Simulation summary

ScPd$_{2}$Ag [No. 123] by hybrid DFT (HSE06) → volume 16.4 Å³ per atom
Zr$_{3}$SSe$_{5}$ [No. 157] by SCAN → computed band gap 0.78 eV
Ag$_{3}$H$_{2}$F [No. 139] by DFT-PBEsol (remark: doubtful) → hole mass (harmonic mean over directions) 0.509 m_e
Ba$_{3}$CdSn$_{2}$O$_{8}$ [No. 6] by DFT-PBEsol → mean electronic relative permittivity 4.490, long-wavelength refractive index (mean over directions) 2.119
CoPd5 [Cmmm] by optB86b-vdW+SOC → net magnetic moment 0.60 μB per atom
CdPt$_{2}$Si$_{2}$ [No. 12], in the unit cell of MgPt$_{2}$Si$_{2}$ by hybrid DFT (HSE06) (remark: without LO-TO splitting) → highest zone-center phonon frequency 439 cm⁻¹
ZrMnCo3Cu [R3m] by DFT (LDA) (remark: doubtful: it includes the strain energy of another functional's geometry) → formation energy -0.15 eV per atom
BaZn$_{2}$AlSn [No. 107] by SevenNet-0 (machine-learned potential) (remark: doubtful: it relaxed to a cell whose proportions differ from the given one's by over 8%) → shear modulus (Hill average) 10.28 GPa, Young's modulus (Hill average) 28.32 GPa, elastic constant C11 52.61 GPa, elastic constant C12 25.59 GPa, elastic constant C13 32.78 GPa, elastic constant C33 60.63 GPa
A15-type V$_{3}$Ge, ε = -1.5% along [001], all other strain components zero by rVV10 → density of states within about 0.2 eV of the Fermi level 1.542 states/eV per atom, energy relative to the unstrained cell 2.755 meV/atom, uniaxial stress, positive in tension -4.097 GPa
CaMg$_{2}$Cu$_{4}$ [No. 139] by r2SCAN+D4 (remark: doubtful: it includes the strain energy of another functional's geometry) → formation energy -0.02 eV per atom
monoclinic yttrium oxide by DD-RSH-CAM → computed band gap 7.08 eV [measured: Y2O3 (Ia-3): band gap 5.6 eV (approximate)]
Cs$_{2}$SrMgBr$_{6}$ [No. 225] by DFT-PBEsol → shear modulus (Hill average) 11.08 GPa, Young's modulus (Hill average) 28.69 GPa, elastic constant C11 47.65 GPa, elastic constant C12 11.06 GPa, elastic constant C44 7.83 GPa